Simulation summary

We ran r2SCAN+U on tetragonal LiFeSi<sub>2</sub>O<sub>6</sub> in #78 and found that its calculated min. direct gap is 3.54 eV.
When orthorhombic Tl<sub>3</sub>Sr<sub>2</sub>YO<sub>8</sub> in #26 is calculated with HSE06 hybrid DFT, the calculated min. direct gap is 1.91 eV.
We ran HSE06 hybrid DFT on MgIn2GeN4 in I-42m and found that its calculated min. direct gap is 1.95 eV and its calculated E<sub>g</sub> (with SOC) is 1.94 eV.